Calculated properties

| Compound | Space group | Theory | Remark | Result |
|---|---|---|---|---|
| La2YF3At6 | Cm, No. 8 | rVV10 | - | harmonic mean of the directional hole effective masses 0.479 m_e; arithmetic mean of the Voigt and Reuss shear moduli 13.60 GPa; Young's modulus (Voigt–Reuss–Hill average) 35.43 GPa; Γ-point frequency of the computational cell's topmost phonon branch 258.9 cm^-1; E_mix (ref. LaFAt2 and YFAt2, both R3m) 3.590 meV per atom; Poisson's ratio (Voigt–Reuss–Hill average) 0.303 |
| Ba2HFCl2 | P-4m2, No. 115 | PBEsol | doubtful | harmonic mean of the directional hole effective masses 3.027 m_e |
| CuSiAsS | R3m | TASK | - | harmonic mean of the directional hole effective masses 0.452 m_e |
| BaCaCO3F2 | P6_3/mmc, No. 194 | r2SCAN+D4 | - | harmonic mean of the directional hole effective masses 1.326 m_e |
| Sb3AsNb4O16 | P1, No. 1 | r2SCAN+D3(BJ) | - | harmonic mean of the directional hole effective masses 1.624 m_e |
| Y4ScAlN6 | C2/m | r2SCAN | - | harmonic mean of the directional hole effective masses 0.425 m_e; Γ-point frequency of the computational cell's topmost phonon branch 620.4 cm^-1 |
| LiTiRhSn | F-43m, No. 216 | WC | doubtful | harmonic mean of the directional hole effective masses 1.049 m_e |
| NaLi3Sr2Se4 | Cm | HSE06 | - | harmonic mean of the directional hole effective masses 0.577 m_e; arithmetic mean of the Voigt and Reuss shear moduli 23.41 GPa; Young's modulus (Voigt–Reuss–Hill average) 57.99 GPa; Γ-point frequency of the computational cell's topmost phonon branch 352.1 cm^-1; E_mix (ref. Li2SrSe2 and Na2SrSe2, both P-3m1) 19.23 meV per atom; Poisson's ratio (Voigt–Reuss–Hill average) 0.238 |